{"compound": "auricupride (Cu3Au)", "method": "optB88-vdW", "elastic stiffness coefficient c33 [GPa]": 174, "elastic stiffness coefficient c44 [GPa]": 59.0, "elastic stiffness coefficient c66 [GPa]": 59.0, "experiment": "C44 = 66.3 GPa (single crystal)"}